W(110) with adsorbed CH by rev-vdW-DF2 -> shortest bond from adsorbate C to surface W 2.08 Å, C-H bond length within the adsorbate 1.10 Å